First-principles data

At the PET-OMat-S (machine-learned potential) level, monoclinic AuAs [P2₁/m] (fixed AuSb cell) shows a frequency of the lowest Γ-point optical mode (negative values denote imaginary frequencies) of 54.58 cm⁻¹.
At the GGA-PBEsol level, tetragonal Al₂Sc₂Y₃N₇ [I4/mmm] shows a frequency of the lowest Γ-point optical mode (negative values denote imaginary frequencies) of -261.0 cm⁻¹.
According to PET-MAD-S 1.6 (machine-learned potential), orthorhombic AlPt₄Ti [Cmmm] ((001)-plane biaxial strain: +2%) has a frequency of the lowest Γ-point optical mode (negative values denote imaginary frequencies) of 55.25 cm⁻¹.
According to LDA, Pb3GeSn2 [P3m1] has a frequency of the lowest Γ-point optical mode (negative values denote imaginary frequencies) of 24.75 cm⁻¹.
At the rVV10 level, monoclinic Pt₂Ti₂S₃Se₅ [Pm] (+1.5% [001] uniaxial strain) shows a frequency of the lowest Γ-point optical mode (negative values denote imaginary frequencies) of -78.02 cm⁻¹.
According to r²SCAN+D3(BJ), triclinic TlClBr₂ [P1] has a frequency of the lowest Γ-point optical mode (negative values denote imaginary frequencies) of 35.53 cm⁻¹.
According to GFN1-xTB (tight binding), SnSi3 [Pmmn] has a frequency of the lowest Γ-point optical mode (negative values denote imaginary frequencies) of 57.55 cm⁻¹.
According to HSE12s, hexagonal Cd₂Sc [P6/mmm] (fixed ScZn₂ cell) has a frequency of the lowest Γ-point optical mode (negative values denote imaginary frequencies) of 32.27 cm⁻¹.
At the HSE level, Ba3Cu2Cd2As4 [P-3m1] shows a frequency of the lowest Γ-point optical mode (negative values denote imaginary frequencies) of 38.20 cm⁻¹.
According to HSE, ScZn4Al [F-43m] has a frequency of the lowest Γ-point optical mode (negative values denote imaginary frequencies) of 71.87 cm⁻¹.
According to rigid-ion Morse (force field), rhombohedral ZrNiO₃ [R3̄] ((101̄0)-plane biaxial strain: +1%) has a frequency of the lowest Γ-point optical mode (negative values denote imaginary frequencies) of 142.3 cm⁻¹.
According to GGA-PBEsol, cubic GaPd₂Zr [Fm3̄m] has a frequency of the lowest Γ-point optical mode (negative values denote imaginary frequencies) of 76.24 cm⁻¹.
At the PET-OMAD-S+D3(BJ) (machine-learned potential) level, rhombohedral Sn₂HfS₆ [R3̄] (2 GPa) shows a frequency of the lowest Γ-point optical mode (negative values denote imaginary frequencies) of 55.53 cm⁻¹.
At the MACE-MPA-0 (machine-learned potential) level, tetragonal RuCuSrGe₂ [I4̄m2] shows a frequency of the lowest Γ-point optical mode (negative values denote imaginary frequencies) of 79.16 cm⁻¹.
According to GGA-PBEsol, orthorhombic Al₂CoRu [Cmmm] has a frequency of the lowest Γ-point optical mode (negative values denote imaginary frequencies) of 170.6 cm⁻¹, a λ of 0.230 and an electronic MFP λe (T = 300 K) of 13.57 nm.
At the GGA-PBEsol level, monoclinic Gd₂Si₂O₇ [C2/m] (+1.5% biaxial strain parallel to (100), zero out-of-plane strain) shows a frequency of the lowest Γ-point optical mode (negative values denote imaginary frequencies) of 79.09 cm⁻¹.